r2SCAN+rVV10 gives the (011) facet of K₂SnO₂ in No. 2 a γ_surf of 0.23 J/m^2.
r2SCAN gives the (112) facet of Mo₃Mn₃B₈ in No. 25 a γ_surf of 2.03 J/m^2.
r2SCAN predicts that the (212) facet of W₂Al₃Ge in No. 1 has a γ_surf of 1.86 J/m^2.
r2SCAN predicts that the (110) facet of YCu₄Ga in No. 65 has a γ_surf of 1.53 J/m^2.
r2SCAN gives the (112) facet of MnFePd₆ in No. 123 a γ_surf of 1.60 J/m^2.
r2SCAN predicts that the (110) surface of LiAlS2 in I-42d has a γ_surf of 0.69 J/m^2.
r2SCAN+rVV10 gives the (001) facet of α-tetraarsenic tetrasulfide a γ_surf of 0.24 J/m^2.
r2SCAN predicts that the (010) facet of Mg₂AgGa₃ in No. 25 has a γ_surf of 0.74 J/m^2.
r2SCAN+rVV10 predicts that the (0001) facet of LiSbTe₂ in No. 166 has a γ_surf of 0.35 J/m^2.
r2SCAN predicts that the (100) facet of La₂Ni₄GeSb₃ in No. 115 (spin-paired calculation) has a γ_surf of 1.03 J/m^2.
r2SCAN predicts that the (10-11) facet of CuAuSn in No. 194 (different surface termination) (remark: perhaps lowered by a distortion) has a γ_surf of 0.03 J/m^2.
r2SCAN gives the (11-21) facet of CeNiAl in No. 189 (spin-paired calculation) a γ_surf of 1.40 J/m^2.